1. Cu2FeSnS4 (copper iron tin sulfide) [Fmm2, orthorhombic], Al_Sn, site fraction 1/4: PET-OMat-S (machine-learned potential) substitutional energy -1.78 eV
2. ordered Sc0.75Al0.25N [I4/mmm, tetragonal], O_N (next to 1 Al and 5 Sc), site fraction 1/16: WC (remark: doubtful: it includes the strain energy of another functional's geometry) substitutional energy -2.57 eV
3. Ti3HfCN3 [R3m, rhombohedral], Zr_Hf, site fraction 1/4: PBEsol substitutional energy 0.02 eV
4. ThPdSn intermetallic [F-43m, cubic], Zr_Th, site fraction 1/8: PET-MAD-S 1.6 (machine-learned potential) substitutional energy 0.95 eV
5. ordered WSe1.5Te0.5 [P-3m1, trigonal], Cl_Se (site 1 of 3), site fraction 1/18: PBEsol (remark: doubtful: it includes the strain energy of another functional's geometry) substitutional energy 1.07 eV
6. Sc2InN3 [P-3m1], Ge substituting for In, under +3% of biaxial strain in the (0001) plane ({111} on the underlying cubic axes), 1 in 4: r2SCAN (remark: doubtful: the cell isn't fully relaxed) substitutional energy 1.95 eV
7. ordered MoSSe0.5Te0.5 [P3m1, trigonal], Bi_S (site 2 of 2), site fraction 1/8: PET-OMat-S+D3(BJ) (machine-learned potential) substitutional energy 1.96 eV
8. ordered Rb0.5Na0.5HO [Pm, monoclinic], P_O (5-fold site), ε_biaxial = +1%, strain plane (001) in the ordered-cell basis, doping level 1/12: r2SCAN (remark: doubtful: it includes the strain energy of another functional's geometry) substitutional energy 4.21 eV
9. Sr3P4 [Cc], S substituting for P (8-fold site), 1 in 16: PBE (remark: doubtful: it includes the strain energy of another functional's geometry) substitutional energy -0.06 eV
10. ordered Si0.5Ge0.5O2 [Cmmm, orthorhombic], Pd_Ge, site fraction 1/4: PET-MAD-S 1.6 (machine-learned potential) substitutional energy 4.45 eV
11. chalcopyrite MgSiAs2, P_As, site fraction 1/16: LDA (remark: doubtful: it includes the strain energy of another functional's geometry) substitutional energy -0.18 eV
12. ordered In0.125Ga0.25Al0.625N [P-42m, tetragonal], Cd_Al (site 2 of 2), site fraction 1/10: r2SCAN (remark: doubtful: it includes the strain energy of another functional's geometry) substitutional energy 6.27 eV
13. NbPt2Si3 (niobium platinum silicide) [Pmc21, orthorhombic], Hf_Nb, site fraction 1/4: r2SCAN substitutional energy 0.28 eV
14. ordered AlTa0.5Nb0.5O4 [Cm, monoclinic], Zn_Al (site 1 of 2), site fraction 1/6: SevenNet-0 (machine-learned potential) substitutional energy 5.48 eV
15. BeSe [P63mc], Bi substituting for Se, under -3% of biaxial strain in the (0001) plane, 1 in 18: SevenNet-l3i5 (machine-learned potential) substitutional energy 3.42 eV
16. Si2CGe [P3m1, trigonal], As_C, site fraction 1/9: PBEsol (remark: doubtful) substitutional energy -0.68 eV
17. Sn2GeSi [R3m], Ga substituting for Sn (next to 1 Si and 3 Sn), 1 in 14: PBEsol (remark: doubtful: it includes the strain energy of another functional's geometry) substitutional energy -0.33 eV
18. NiFe intermetallic [R-3m, rhombohedral], Zn_Ni, site fraction 1/16: PBEsol substitutional energy 0.02 eV
19. RuAl intermetallic [P4/mmm, tetragonal], Ga_Al, (001)-oriented, in-plane biaxial strain of -2.4%, 1 of 16 sites doped: PET-MAD-S 1.6 (machine-learned potential) substitutional energy 0.76 eV
20. Ti2HfCN2 [I4/mmm, tetragonal], Pb_Ti, site fraction 1/10: PW91 (remark: doubtful: it includes the strain energy of another functional's geometry) substitutional energy 7.86 eV
21. AlBN2 [Pm, monoclinic], S_N (4-fold site), site fraction 1/16: SevenNet-l3i5 (machine-learned potential) (remark: doubtful) substitutional energy 0.99 eV
22. RuCu3Al8 [C222], Li substituting for Cu (site 2 of 3), 1 in 9: SevenNet-l3i5 (machine-learned potential) substitutional energy 0.56 eV
23. PdTeSe [P3m1, trigonal], S_Se, site fraction 1/9: PBE substitutional energy 0.25 eV
24. ordered Hf0.25Zr0.25Ti0.5Si2 [Cm, monoclinic], Mg_Ti, site fraction 1/4: PBE substitutional energy 2.59 eV
25. ordered Hf0.6Zr0.4S0.6Se1.4 [P3m1, trigonal], Br_S (site 3 of 3), site fraction 1/9: r2SCAN+rVV10 (remark: doubtful: it includes the strain energy of another functional's geometry) substitutional energy 0.46 eV
26. ordered Ge1.5Si1.5N4 [P-6, hexagonal], C_N (next to 1 Ge and 2 Si), site fraction 1/24: WC (remark: doubtful: it includes the strain energy of another functional's geometry) substitutional energy 3.20 eV
27. LiGaS2 (lithium gallium sulfide) [R3m, rhombohedral], Pb_Li, site fraction 1/7: PBE (remark: doubtful) substitutional energy 2.40 eV
28. w-BN, Si_N, (0001)-oriented, in-plane biaxial strain of -0.75%, 1 of 18 sites doped: PBE (remark: doubtful: it includes the strain energy of another functional's geometry) substitutional energy 11.67 eV
29. ordered Ge0.75Si0.25 [P3m1, trigonal], Al_Ge (site 6 of 9), site fraction 1/27: LDA (remark: doubtful: it includes the strain energy of another functional's geometry) substitutional energy 0.41 eV
30. ordered W0.5Mo0.5S0.5Se1.5 [P3m1, trigonal], I_Se (site 2 of 3), site fraction 1/12: LDA (remark: doubtful: it includes the strain energy of another functional's geometry) substitutional energy 1.65 eV
31. Co2NiSi6 (cobalt nickel silicide) [P-3m1, trigonal], Ge_Si (next to 4 Co), site fraction 1/24: LDA (remark: doubtful: it includes the strain energy of another functional's geometry) substitutional energy 0.73 eV
32. Ba4Ti2PtO10 (barium titanium platinum oxide) [Cmce, orthorhombic], vanadium-for-Ti substitution, site fraction 1/4: r2SCAN (remark: doubtful: it includes the strain energy of another functional's geometry) substitutional energy 2.07 eV